CrTaN2 (space group Cm), (0 1 0) surface, 6.2 Å film by PET-OMat-S (machine-learned potential) (remark: not the ground state) -> E_surf 1.29 J/m²
Si6C3SnGe2 (space group Cm), (0 1 0) surface, 10.8 Å film by DFT (PBE) -> E_surf 1.21 J/m²
AlN (space group Fm-3m), (001) surface, 8.1 Å film by PET-OMat-S (machine-learned potential) -> E_surf 1.29 J/m²
MgV2O6 (space group C2/m), (0 1 0) surface, 3.5 Å film by DFT (PBEsol) -> E_surf 0.39 J/m²
Li2AuAlAs2 (space group R3m), (11-20) surface, 8.5 Å film by RPBE (remark: doubtful: it includes the strain energy of another functional's geometry) -> E_surf 0.22 J/m²
Ni2GeSi (space group P21), (0 0 1) surface, 4.6 Å film by DFT (PBEsol) -> E_surf 0.88 J/m²
WMoGeSi3 (space group Amm2), (0 1 0) surface, 4.6 Å film by DFT (PBEsol) -> E_surf 2.25 J/m²
SnSiO4 (space group P-421m), (1 0 0) surface, 6.7 Å film by MACE-MPA-0 (machine-learned potential) -> E_surf 0.87 J/m²
PbSnSSe (space group R3m), (11-20) surface, 6.4 Å film by DFT (LDA) (remark: doubtful: it includes the strain energy of another functional's geometry) -> E_surf 0.61 J/m²
MgTaN2 (space group P4/mmm), (1 1 0) surface, 6.5 Å film by DFT (PBEsol) -> E_surf 1.39 J/m²
chalcopyrite InGaP2 (space group I-42d), (110) surface, 4.0 Å film by vdW-DF2 (remark: doubtful: it includes the strain energy of another functional's geometry) -> E_surf 0.53 J/m²
NiGe (space group Pmmn), (0 1 0) surface, 5.0 Å film by DFT (PBE) -> E_surf 1.09 J/m²
TiTaAlC (space group P-3m1), (11-20) surface, 7.7 Å film by SevenNet-l3i5 (machine-learned potential) -> E_surf 2.26 J/m²
C54 TiSi2 (space group Fddd), (010) surface, 10.2 Å film by DFT (PBE) (remark: doubtful: it includes the strain energy of another functional's geometry) -> E_surf 1.90 J/m²
alpha-RbAlF4 (space group P4/mbm), (1 0 0) surface, 10.4 Å film by DFT (r2SCAN) (remark: doubtful: it includes the strain energy of another functional's geometry) -> E_surf 0.53 J/m²
NaSi2N3 (space group Cmc21), (1 1 0) surface, 4.8 Å film by CHGNet 0.3.0 (machine-learned potential) -> E_surf 1.11 J/m²
YNi2Si2 (space group I4/mmm), (1 0 0) surface, 7.9 Å film by DFT (r2SCAN) (remark: doubtful: it includes the strain energy of another functional's geometry) -> E_surf 1.94 J/m²
bcc K, (1 1 1) surface, 21.2 Å film by revPBE -> E_surf 0.24 J/m²; vs experiment: K (Im-3m): mean surface energy = 0.12 J/m²
CdSb (space group Pbca), (0 0 1) surface, 17.1 Å film by MACE-MPA-0+D3(BJ) (machine-learned potential) -> E_surf 0.52 J/m²
CoAg (space group R-3m), (11-20) surface, 9.5 Å film by DFT (r2SCAN) (remark: doubtful: it includes the strain energy of another functional's geometry) -> E_surf 1.18 J/m²
MoN (space group P63/mmc), (10-10) surface, 4.9 Å film by DFT (PBEsol) -> E_surf 2.20 J/m²
NiAgAl2 (space group R3m), (11-20) surface, 4.3 Å film by DFT (r2SCAN) (remark: doubtful: it includes the strain energy of another functional's geometry) -> E_surf 1.30 J/m²
CsLuS2 (space group R-3m), (11-20) surface, 7.9 Å film by DFT (r2SCAN) -> E_surf 0.53 J/m²
ZrTiO4 (space group C2/m), (1 0 0) surface, 15.4 Å film by rigid-ion Morse (force field) -> E_surf 1.63 J/m²
ZrSi2 (space group Cmcm), (110) surface, 7.1 Å film by PET-OMat-S (machine-learned potential) -> E_surf 1.71 J/m²
CoFe (space group Cmmm), (0 1 0) surface, 11.9 Å film by MACE-MPA-0 (machine-learned potential) -> E_surf 2.35 J/m²
alpha-quartz GeO2, (0001) surface, 7.7 Å film by r2SCAN+rVV10 (remark: doubtful: it includes the strain energy of another functional's geometry) -> E_surf 1.00 J/m²
GaAlN2 (space group Pmn21), (1 0 0) surface, 9.5 Å film by PET-OMat-S (machine-learned potential) -> E_surf 1.96 J/m²
Li2CaSi (space group P4/mmm), (110) surface, 10.0 Å film by SevenNet-l3i5 (machine-learned potential) -> E_surf 0.34 J/m²
Ca2InN (space group Cmcm), (0 0 1) surface, 5.0 Å film by DFT (r2SCAN) -> E_surf 0.64 J/m²
rock-salt PbSe (space group Fm-3m), (001) surface, 6.1 Å film by PET-OMat-S (machine-learned potential) -> E_surf 0.10 J/m²
TiRuGe (space group P4/nmm), (0 0 1) surface, 12.1 Å film by PET-MAD-S 1.6 (machine-learned potential) -> E_surf 0.95 J/m²